Calculated properties

| compound | space group | measured | functional | result |
|---|---|---|---|---|
| Co2ZrSe2I4 | P-3m1 | - | r2SCAN+rVV10 | mean atomic volume 28.7 Å³/atom |
| CdFeO3 | P-1 | - | r2SCAN+U | ρ_calc 6.18 g/cm^3 |
| Li4OsTaO7 | P1 | - | r²SCAN | mean atomic volume 10.3 Å³/atom |
| monoclinic CsGeBr₂Cl | Cm | - | HSE06 | calculated band-gap energy 1.71 eV |
| monoclinic MnP₂O₇ | C2/m | - | r2SCAN+U | net magnetization 0.00 Bohr magnetons per atom |
| orthorhombic Zr₂AlGe₂ | Pmmn | - | r²SCAN | ρ_calc 6.37 g/cm^3; energy relative to competing phases 50 meV per atom; cohesive energy 5.23 eV/atom; density of states at the Fermi level 0.41 per eV per atom |
| Ti2AlN | P63/mmc | density = 4.31 g/cm³ (H phase, 298 K, from X-ray lattice parameters) | r²SCAN | ρ_calc 4.35 g/cm^3; energy relative to competing phases -41 meV per atom; cohesive energy 5.73 eV/atom; density of states at the Fermi level 0.46 per eV per atom |
| delafossite CuRhO₂ | - | - | r²SCAN | E_f -0.81 eV/atom |
| trigonal BaAgCuTe₂ | P3m1 | - | r2SCAN+rVV10 | E_f -0.79 eV/atom |
| AgInOCl2 | Pmmn | - | r2SCAN+rVV10 | mean atomic volume 20.0 Å³/atom |
| orthorhombic NiMn(BO₃)F | Pna2₁ | - | r2SCAN+U | net magnetization 0.00 Bohr magnetons per atom |
| rhombohedral Mn₄TaS₈ | R3̄m | - | GGA-PBEsol | ρ_calc 4.82 g/cm^3; density of states at the Fermi level 0.40 per eV per atom |